- a-Si3N4 with 4.3 NH2/nm² and 4.3 NH/nm², WF6 adsorbed on a full inhibitor layer of acetylacetone (enol) (bound by Hacac + NH2* → C5H7O2* + NH3; 3.4 per nm²), less one molecule per cell,, supercell area 1.16 nm², p_gas = 10 Pa: transition-state theory on rev-vdW-DF2//r²SCAN+rVV10 (remark: not checked against measurements; one patch of a glass that a learned potential made; the slab has a lower form; with estimated vibrations) log10 of the equilibrium fractional coverage of the molecular (non-dissociated) precursor state at 400 °C, ignoring its reactions -9.7
- clean (0001) facet of α-phase Al2O3, ordered monolayer of the carboxylic acid C13H23F3O2 (R-COOH → RCOO* + H*, R = 12,12,12-trifluorododecyl, H* on a surface anion): BEEF-vdW on rev-vdW-DF2 geometries (remark: not checked against measurements; a small difference, which magnifies errors) energy change per molecule added on taking the packing density from 2.56 to 3.41 per nm² (negative if energy is released) -3.4 eV
- amorphous multicomponent oxide with In, Ga and Zn cations in a mole ratio of 5:1:3, In atom (bonded to 6 O; 3.99 Å from the defect) at an O vacancy (charge +2; the missing O was bonded to 2 In, 1 Ga and 1 Zn; nearest metals In at 2.3 Å, In at 2.3 Å, Zn at 2.5 Å, Ga at 2.9 Å and In at 3.3 Å): LAK on r²SCAN geometries (remark: such values missed their lab check, which had only other elements; a learned potential made the glass; the structure isn't a minimum in HSE06; includes a lasting rearrangement of the glass) C_Q(¹¹⁵In) -90 MHz
- perovskite-type BaSnO3, (110) epitaxial film at a biaxial misfit strain of 0%, C2/m phase, pseudocubic axes chosen so that a ≤ b: PBEsol (remark: not checked against measurements; its symmetry isn't settled) cell length a 4.119 Å, b-axis lattice constant 4.125 Å, lattice constant c 4.122 Å, unit-cell volume per formula unit (V/Z) 70.05 Å³, average bond angle at anions shared by neighboring octahedra 174.8 deg
- gas-phase DI process e⁻ + B(SiH3)Cl2 → 2e⁻ + BCl2⁺ + SiH3: B2GP-PLYP-D3(BJ)//ωB97X-D3(BJ) (remark: not checked against measurements) thermochemical onset at 0 K 10.92 eV
- bare Cu(111), reaction PhSH → SPh* + H* (by S-H scission; PhSH = benzenethiol), 0.88 nm² cell: RPBE//r²SCAN+rVV10 (remark: not checked against measurements) energy of the adsorbed products relative to the separated reactants 0.20 eV
- rutile phase of TiO2, (001)-oriented film, in-plane lattice constants fixed to those of RhO2, space group P42/mnm: DD-PBE0 on r²SCAN+rVV10 geometries (remark: not checked against measurements) theoretical band gap 3.03 eV
- Langmuir–Hinshelwood step acac(a) + HCOOH(a) → Hacac(a) + HCOO(a) over Mo(321), Hacac: acetylacetone (enol), acac: acetylacetonate: RPBE//rev-vdW-DF2 (remark: not checked against measurements) ΔE of reaction with adsorbates at infinite separation -0.47 eV
- bilayer H-MoTe2 with 3R-type AbA BcB stacking, P = 1 GPa along the layer normal, ABC notation starting at the bottom, uppercase for anion sites: r²SCAN+rVV10 (remark: not checked against measurements) energy of the valence band top at the Gamma point measured from the vacuum level above -5.005 eV, layer 1 character of the valence-band maximum (bottom layer = 1) 47 %, layer 2 character of the valence-band maximum (bottom layer = 1) 53 %, CBM at K vs. vacuum (top surface) -3.971 eV, layer 1 contribution to the CBM (layers counted from the bottom) 100 %, layer 2 contribution to the CBM (layers counted from the bottom) 0.00 %
- Al_Hf defect in an MIM stack of orthorhombic Hf0.5Zr0.5O2 between TiN(111) electrodes with an excess of 5.6 O/nm², o-phase Hf0.5Zr0.5O2, distance to outer electrode plane 3.1 Å (interface 1), site CN = 7 (O), 6.3×10¹³ cm⁻²: r2SCAN (remark: one site in one model; the oxide holds a little charge at the Fermi level; only its sign was checked against measurements) shift in electron barrier height (positive if the EWF increases) 0.14 eV
- oxygen replacing one silicon atom in the outermost layer of the (210) surface of TiSi terminated by silicon and titanium, axes b < c < a: r²SCAN+rVV10 on rescaled rev-vdW-DF2 geometries (remark: the same calculation in rev-vdW-DF2 missed its lab check on pure metals) energy to replace one silicon atom with oxygen, using gaseous H2O minus H2 as the source and solid silicon as the sink -0.22 eV, segregation energy ΔE_seg referenced to a like site 5.0 Å beneath the surface (negative values favour this site) -0.81 eV
- gaseous WCl5(C2H4), name: pentachloro(ethylene)tungsten: B2GP-PLYP-D3(BJ)//ωB97X-D3(BJ) (remark: not checked against measurements) vertical IP 8.23 eV, adiabatic ionisation potential (AIP) 8.11 eV, vertical first electron affinity 3.00 eV, AEA 3.28 eV, vertical detachment energy of the anion 3.53 eV